{"formula": "GaHf₅Sn₃", "sg": "P6₃/mcm, no. 193", "case": "at the r2SCAN equilibrium geometry", "xc": "DFT (PBEsol)", "ρ₀λ product along a (constant mean free path approximation) [×10⁻¹⁶ Ω m²]": 31.7, "ρλ along the c axis at constant λ [×10⁻¹⁶ Ω m²]": 12.1, "constant-mean-free-path ρλ (harmonic mean over the three principal axes) [×10⁻¹⁶ Ω m²]": 20.6}
{"formula": "wurtzite AlN", "sg": "P6₃mc, no. 186", "case": "carbon at an interstitial site, total magnetic moment 2 μB for q = 0 and 1 μB for q = -1, metastable configuration at q = 0", "xc": "HISS", "remark": "the spin is unsure", "total mass-weighted distortion ΔQ (0/-1) [amu^½ Å]": 1.90, "largest shift in atomic position between the relaxed 0 and -1 charge states [Å]": 0.28}
{"formula": "electron-impact polar dissociation of MnBr gas to Br⁻ + Mn⁺", "xc": "CCSD(T)//ωB97X-D3(BJ)", "remark": "not checked against measurements", "thermochemical threshold E_th(0 K) [eV]": 7.01}
{"formula": "the aqueous cleavage of the Si-O bond of SiF3-OB(OH)3⁻ (a cluster model of borosilicate glass) by water", "case": "3 further explicit waters, in pure water, associative path", "xc": "B3LYP-D4/C-PCM", "remark": "this method missed its lab check; rough, as its top isn't a saddle", "free-energy increase ΔG at 25 °C between the two states identified by ωB97M-V as setting the barrier [kJ/mol]": 26.6}
{"formula": "bare (100) face of TiN", "case": "reaction [C4H9S]* + ZrCl4 → Cl* + [C4H9S]ZrCl3 at a full inhibitor layer of butanethiol (bound by BuSH → C4H9S* + ½ H2; 5.6 per nm²), A = 1.78 nm², P = 10 Pa", "xc": "transition-state theory on r2SCAN+rVV10", "remark": "not checked against measurements; in the adsorbed product the ligand only bridges to the surface; other bonds change too; the reference layer relaxed to a lower form; with estimated vibrations", "Arrhenius desorption energy E_des of the gaseous product, T = 250 °C [eV]": 1.11, "log10 of the product desorption prefactor in s⁻¹ (250 °C)": 19.8, "250 °C desorption rate constant of the gaseous product, as log10(k/s⁻¹)": 9.2}
{"formula": "the aqueous equilibrium [MoO2F(OH)(H2O)2] ⇌ [MoO3F(H2O)]⁻ + H2O + H⁺", "xc": "DLPNO-CCSD(T)/CBS//B3LYP-D4 plus ωB97M-V/SMD solvation with no outer waters and a literature proton hydration energy", "remark": "the same calculation in ωB97M-V/SMD missed its lab check; the method's mean absolute error on like measurements is 4.4 log units", "acid dissociation exponent at 25 °C": 2.3}
{"formula": "Si-I", "case": "vacancy–oxygen complex (V_Si–Oᵢ), spin magnetic moments of 0 and 1 μB in charge states 0 and -1, respectively", "xc": "DD-r2SCAN + one-dimensional multiphonon theory with HSE06 coupling", "remark": "such values missed their lab check badly, and real capture can be far faster", "direct multiphonon-emission cross section for conduction-band electron capture at 300 K, q = 0 [cm²]": 1.3e-15}
{"formula": "water-solvated [Te(OH)₆] complex", "case": "octahedrally coordinated, singlet spin state", "xc": "ωB97M-V/SMD//B3LYP-D4 with no outer waters", "IAO-derived charge on the tellurium atom [e]": 2.83, "mean partial charge per coordinated hydroxide in the intrinsic atomic orbital basis [e]": -0.47, "IAO partial charge of the most positively charged hydrogen atom [e]": 0.418}
{"formula": "the reaction CH3NCHC(CH2)OH* → CH3NCHC(CH2)O* + H* on Ni-terminated δ-Ni2Si(100) (axes b < a < c)", "xc": "r2SCAN+rVV10//rev-vdW-DF2", "remark": "not checked against measurements", "reaction energy for separately adsorbed reactants and products [eV]": -0.39}
{"formula": "4H-CSi", "sg": "P6₃mc, no. 186", "case": "gold at an interstitial site, each chemical potential set to the energy per atom of the pure element", "xc": "HSE06 hybrid DFT", "remark": "a lower state may be missing; not checked against measurements", "energy of defect formation with the Fermi level at the gap centre [eV]": 9.85, "thermodynamically stable charge state at E_F = E_VBM + E_g/2 [e]": 1, "E_f(q = +1, E_F = E_VBM) [eV]": 8.28, "E_f(q = -1, E_F = E_VBM) [eV]": 12.83}
{"formula": "the reactant complex of the gas-phase silylation InCl3 + SiHCl3 → In(SiCl3)Cl2 + HCl", "case": "singlet", "xc": "ωB97X-D3(BJ)", "H–Cl distance (bond formed in the reaction) [Å]": 3.12, "MBO of the H–Cl bond that forms in the reaction": 0.00}
{"formula": "wz-AlN with a cation-site Y concentration of 33.3%", "case": "(0001) layer biaxially strained by -3%, one Al₃₂Y₁₆N₄₈ quasirandom cell, no configurational averaging", "xc": "r2SCAN+rVV10", "remark": "not checked against measurements", "clamped static relative permittivity perpendicular to the c axis": 10.51, "static dielectric constant parallel to c at constant strain, ε_∥^S": 12.21}